First-principles data

Calculations on the band of the torsion of OH bonded to Si (one mode per cell) at the reacting site after the step O-H* + HfCp2Cl2 → O-Hf(C5H5)2Cl* + HCl on hydroxylated α-cristobalite SiO2(101) (single silanols, 4.9 OH/nm²) (supercell cross-section 1.6 nm²) with rev-vdW-DF2 (remark: such values missed their lab check in r2SCAN+rVV10; the product may have lower forms; less sure, as it couples to atoms that were held) yield a harmonic vibrational wavenumber ν̃ of 496 cm^-1.
With r2SCAN+rVV10, we obtain for antipolar orthorhombic (Pbca) HfO2 with La on 6.25% of the cation sites and compensating vacancies on 1.56% of the O sites (clamped to the polar phase's (111) plane at +2% biaxial strain, in its own lowest orientation, one quasi-random Hf30La2O63 cell) (remark: not checked against measurements) an energy relative to the polar o-phase (Pca2_1) film of -14.4 meV per formula unit.
Calculations on the reaction Si-C + HCl → Si-Cl + H-C of one molecule with one Si-C bond in amorphous silicon oxycarbide with 9% C and no H (modelled as Si42C10O64) (at one 1.89 Å bond picked as typical, with the attacked Si bonded to 2 O and 2 C, and the leaving C to 4 Si at angles of 84°, 103° and 112° to the bond) with r2SCAN+rVV10 (remark: this method missed its lab check on reaction energies; the glass is a bond-switching model; other bonds change too) yield a ΔG of reaction at 25 °C, 1 bar per gas of 2.55 eV, a ΔG of reaction at 400 °C, 1 bar per gas of 3.20 eV and a ΔG of reaction at 900 °C, 1 bar per gas of 4.04 eV.
Calculations on a surface Ru atom (bonded to 6 Al and 4 Ru, and to Ru of the adsorbate; 0.1 Å above the adsorbate-free surface's top heavy atom) beside intact adsorbed RuCp2 on clean (110) surface of RuAl (1.00 nm⁻² coverage) with r2SCAN ΔSCF on r2SCAN+rVV10 geometries (remark: its lab check passed, but had no case like this; partly dissociated, with a bond stretched by over 18%; its calibration, in a metal, may not carry over; at best metastable, as a reacted form is lower) yield a Ru 3d5/2 binding energy (referenced to the Fermi level, calibrated to one measured line) of 278.56 eV.